We ran rev-vdW-DF2 on interstitial H in the Cu(111) subsurface (8 H adatoms per cell (15.8 nm⁻²), the most weakly bound one moved to its preferred subsurface site no deeper than 2.15 Å while the rest remain adsorbed) (remark: metastable, as a structure with another adatom moved lies lower) and found that its lowest of the three H normal-mode frequencies in a rigid host is 647 cm-1, its frequency ν of the second stiffest of the three localized H modes with the host held fixed is 801 cm-1 and its frequency ν of the stiffest of the three localized H modes with the host held fixed is 825 cm-1.

We ran r²SCAN on an added hydrogen atom in amorphous TiSi (1.84, 1.90, 1.94 and 1.96 Å from four nearby titanium atoms, at one cell's lowest-energy site) (remark: a learned potential made the glass) and found that its lowest of the three normal-mode frequencies of hydrogen in a rigid host is 1059 cm-1, its median of the three hydrogen vibration frequencies in the frozen-host approximation is 1186 cm-1 and its frequency of the highest of three localized H vibrations with the host held fixed is 1397 cm-1.

We ran r²SCAN on an added hydrogen atom in amorphous Ir45Ta55 (1.90, 1.94, 1.97 and 2.29 Å from four nearby tantalum atoms, at one cell's lowest-energy site) (remark: a learned potential made the glass) and found that its lowest of the three normal-mode frequencies of hydrogen in a rigid host is 806 cm-1, its median of the three hydrogen vibration frequencies in the frozen-host approximation is 1281 cm-1 and its frequency of the highest of three localized H vibrations with the host held fixed is 1495 cm-1.

When subsurface interstitial H under the Al-terminated γ-TiAl(110) surface (indices of the four-atom cell, 1.5 H atoms/nm², most stable site 2.15 to 4.3 Å deep) is calculated with rev-vdW-DF2, the lowest of the three H normal-mode frequencies in a rigid host is 1020 cm-1, the frequency ν of the second stiffest of the three localized H modes with the host held fixed is 1226 cm-1 and the frequency ν of the stiffest of the three localized H modes with the host held fixed is 1602 cm-1.

When interstitial H in the subsurface of Si-terminated C54-TiSi2(111) (axes a < b < c, 1.5 H atoms/nm², most stable site 2.15 to 4.3 Å deep) is calculated with rev-vdW-DF2 (remark: the clean surface is partly reconstructed), the lowest of the three H normal-mode frequencies in a rigid host is 750 cm-1, the frequency ν of the second stiffest of the three localized H modes with the host held fixed is 943 cm-1 and the frequency ν of the stiffest of the three localized H modes with the host held fixed is 1367 cm-1.

We ran rev-vdW-DF2 on atomic hydrogen occupying a subsurface interstice of nickel/silicon-terminated NiSi(111) (axes b < a < c, the most weakly bound atom of an adsorbed layer of 10.4 H atoms/nm² (8 per cell), with the others left on the surface, most stable site up to 2.15 Å deep) and found that its lowest of the three H normal-mode frequencies in a rigid host is 675 cm-1, its frequency ν of the second stiffest of the three localized H modes with the host held fixed is 905 cm-1 and its frequency ν of the stiffest of the three localized H modes with the host held fixed is 1357 cm-1.

We ran rev-vdW-DF2 on H/Ir(111) (H coverage 10.3 atoms/nm² (6 per cell), most weakly bound adatom at its most stable site, the rest staying adsorbed) and found that its lowest of the three H normal-mode frequencies in a rigid host is 409 cm-1, its frequency ν of the second stiffest of the three localized H modes with the host held fixed is 526 cm-1 and its frequency ν of the stiffest of the three localized H modes with the host held fixed is 2130 cm-1.

We ran rev-vdW-DF2 on atomic hydrogen occupying a subsurface interstice of aluminum/iridium-terminated IrAl(110) (H: 2.0 at./nm², strongest-binding site ≤ 2.15 Å deep) and found that its lowest of the three H normal-mode frequencies in a rigid host is 861 cm-1, its frequency ν of the second stiffest of the three localized H modes with the host held fixed is 988 cm-1 and its frequency ν of the stiffest of the three localized H modes with the host held fixed is 1274 cm-1.

When an added hydrogen atom in amorphous Ti35Al15N50 (in one cell, at the most stable site, with nearby atoms Al 1.72, Al 1.87, Ti 2.24 Å away) is calculated with r²SCAN (remark: a learned potential made the glass), the lowest of the three normal-mode frequencies of hydrogen in a rigid host is 928 cm-1, the median of the three hydrogen vibration frequencies in the frozen-host approximation is 1158 cm-1 and the frequency of the highest of three localized H vibrations with the host held fixed is 1499 cm-1.

When subsurface hydrogen occupying an interstitial position in Si-terminated CoSi2(111) (H: 2.0 at./nm², strongest-binding site ≤ 2.58 Å deep) is calculated with rev-vdW-DF2, the lowest of the three H normal-mode frequencies in a rigid host is 608 cm-1, the frequency ν of the second stiffest of the three localized H modes with the host held fixed is 812 cm-1 and the frequency ν of the stiffest of the three localized H modes with the host held fixed is 1892 cm-1.